First-principles data

- ZrTiZn2 (Fm-3m): r²SCAN formation energy from the elements -0.26 eV per atom
- indium antimonide-IV (No. 63), (001)-oriented surface: r²SCAN+rVV10 surface energy 0.46 J/m^2
- Ba3Ge2B6O16 (P-1): HSE06 calculated band gap 6.30 eV
- chalcopyrite copper aluminum ditelluride: r²SCAN+rVV10 with independent particles and HSE06's gap, where absorption reaches 1 per μm threshold energy hν for an absorption coefficient of 1 per micron 2.36 eV
- PtCuO2 (No. 47), double counting: fixed, bands: r2scan, kelvin: 600: r²SCAN+DMFT at 600 K with a fixed double counting (remark: with mostly assumed scattering) paramagnetic-state electron thermal conductivity at 600 K from dynamical mean-field theory 35.1 W m-1 K-1
- RhNiTeO6 (No. 102): r²SCAN cell volume per atom 10.6 Å³/atom
- In4TiMg2 (No. 139): PBEsol with the coupling to phonons γ 6.17 mJ/(mol K²)
- LiMg2GaSe4 (Pmn21): r²SCAN+rVV10 net magnetic moment μ 0.00 Bohr magnetons per atom
- Co4Tc3Si (No. 139): r²SCAN net magnetic moment μ 0.00 Bohr magnetons per atom
- AlZnSbTe (No. 160): HSE06 with spin-orbit coupling where it matters, averaged at 300 K, over all directions ⟨m_h*⟩ (HSE06) 0.38 m0
- CuLu3GeSe7 (No. 173): r²SCAN+rVV10 r2SCAN phonon thermal conductivity in the a direction at 300 K from Boltzmann transport theory 0.86 W m-1 K-1, r2SCAN lattice thermal conductivity κ_L in the b direction at 300 K from the phonon Boltzmann equation 0.86 W m-1 K-1, κ_L,c(300 K) from DFT (r2SCAN) + phonon BTE 1.01 W m-1 K-1, Λ_50 at 300 K (phonon BTE, r2SCAN) 19.9 nm, κ_L (avg., isotopically pure, 300 K, r2SCAN-BTE) 0.92 W m-1 K-1, relative weight of four-phonon processes in the scattering of heat-conducting phonons at 300 K (r2SCAN Boltzmann transport) 12.4 %
- Nb3Bi7Ba10O30 (No. 2), (133)-oriented surface: r²SCAN+rVV10 (remark: perhaps lowered by a distortion) surface energy 0.74 J/m^2
- potassium tantalate (No. 221): HSE06 calculated band gap 3.58 eV; vs observed: band gap 3.5 eV (perovskite, approximate)
- TlSeS (C2), (20-1) surface: r²SCAN+rVV10 surface energy 0.15 J/m^2
- Sn2CuK (No. 63): r²SCAN ρ_ph(300 K) along the best-conducting direction (r2SCAN) 22.69 μΩ-cm
- Mn3WB4 (No. 6): r²SCAN maximum local moment m_max 2.54 μB, μ_0M 1.15 T, Fermi-level spin polarization magnitude 9 %, magnetic energy difference ΔE = E_other − E_FM (lowest-energy other order) 75 meV per magnetic atom